Calculated properties

When Y4FeGa6Ge6 (space group #229) is calculated with r2SCAN meta-GGA, the mean Bader charge (Y) is 1.60 e, the mean Bader charge (Fe) is 0.14 e, the mean Bader charge (Ga) is -0.32 e and the mean Bader charge (Ge) is -0.77 e. We ran r2SCAN meta-GGA on ordered ZnGa0.5Al0.5 (space group #123) and found that its mean Bader charge (Zn) is -0.16 e, its mean Bader charge (Ga) is -0.45 e and its mean Bader charge (Al) is 0.76 e. We ran r2SCAN+rVV10 on K2CeAcTe4 (space group #10) and found that its mean Bader charge (K) is 0.80 e, its mean Bader charge (Ce) is 1.73 e, its mean Bader charge (Ac) is 1.91 e and its mean Bader charge (Te) is -1.31 e. We ran r2SCAN meta-GGA on BaCuAl (space group #198) and found that its mean Bader charge (Ba) is 1.15 e, its mean Bader charge (Cu) is -1.75 e and its mean Bader charge (Al) is 0.60 e. When Rb2AgIrCl6 (space group Fm-3m) is calculated with r2SCAN+rVV10, the mean Bader charge (Rb) is 0.88 e, the mean Bader charge (Ag) is 0.72 e, the mean Bader charge (Ir) is 1.02 e and the mean Bader charge (Cl) is -0.58 e. We ran r2SCAN meta-GGA on SrZrV2O8 (space group #164) and found that its mean Bader charge (Sr) is 1.71 e, its mean Bader charge (Zr) is 2.75 e, its mean Bader charge (V) is 2.28 e and its mean Bader charge (O) is -1.13 e. When LiPt (space group P-6m2) is calculated with r2SCAN meta-GGA, the mean Bader charge (Li) is 0.86 e and the mean Bader charge (Pt) is -0.86 e. When Au4Sn (space group #12) is calculated with r2SCAN meta-GGA, the mean Bader charge (Au) is -0.22 e and the mean Bader charge (Sn) is 0.87 e. We ran r2SCAN+rVV10 on Rb4PbBr6 (space group #167) and found that its mean Bader charge (Rb) is 0.85 e, its mean Bader charge (Pb) is 1.14 e and its mean Bader charge (Br) is -0.76 e. When Ti3TaNb4 (space group #71) is calculated with r2SCAN meta-GGA, the mean Bader charge (Ti) is 0.81 e, the mean Bader charge (Ta) is -0.98 e and the mean Bader charge (Nb) is -0.36 e. We ran r2SCAN meta-GGA on Ho3InN (space group Pm-3m) and found that its mean Bader charge (Ho) is 1.39 e, its mean Bader charge (In) is -2.17 e and its mean Bader charge (N) is -2.01 e. We ran r2SCAN+rVV10 on C11H7N (space group P21) and found that its mean Bader charge (C) is 0.07 e, its mean Bader charge (H) is 0.07 e and its mean Bader charge (N) is -1.29 e. When Au2SnTe3 (space group C2/m) is calculated with r2SCAN+rVV10, the mean Bader charge (Au) is -0.29 e, the mean Bader charge (Sn) is 0.77 e and the mean Bader charge (Te) is -0.06 e. When Fr2NaIrF6 (space group #225) is calculated with r2SCAN meta-GGA, the mean Bader charge (Fr) is 0.94 e, the mean Bader charge (Na) is 0.92 e, the mean Bader charge (Ir) is 1.69 e and the mean Bader charge (F) is -0.75 e. We ran r2SCAN meta-GGA on ScAg7 (space group #225) and found that its mean Bader charge (Sc) is 1.57 e and its mean Bader charge (Ag) is -0.22 e. We ran r2SCAN meta-GGA on Pd3PtS4 (space group #84) and found that its mean Bader charge (Pd) is 0.39 e, its mean Bader charge (Pt) is 0.32 e and its mean Bader charge (S) is -0.38 e.